A surface Zr atom (bonded to 6 O, and to C of the adsorbate; 1.2 Å below the adsorbate-free surface's top heavy atom) beside intact adsorbed MgCp2 on hydroxylated monoclinic ZrO2(-111) surface (4.5 bridging OH/nm²) (at a coverage of 0.75/nm²) was studied in r2SCAN ΔSCF on r2SCAN+rVV10 geometries (remark: its lab check passed, but had no case like this; partly dissociated, with a bond stretched by over 18%; its calibration, in a metal, may not carry over; a bond of the surface opens; less sure, as electrons probably drifted into a level that the hole pulls down; less sure for a transition metal in a compound), where its E_B(Zr 3d5/2) (adsorbate-free surface E_vac = 0, calibrated to one experimental line) equals 186.20 eV.
A Zr atom (bonded to 3 N and 5 C, and to F of the surface) of intact adsorbed ZrCp(NMe2)3 on Si(100)-(2×1), with one F on each dimer atom (coverage 0.85 per nm²) was studied in HSE06 ΔSCF on r2SCAN+rVV10 geometries (remark: its lab check passed, but had no case like this; its calibration, in a metal, may not carry over; at best metastable, as a reacted form is lower; less sure for a transition metal in a compound), where its E_B(Zr 3d5/2) (adsorbate-free surface E_vac = 0, calibrated to one experimental line) equals 186.74 eV.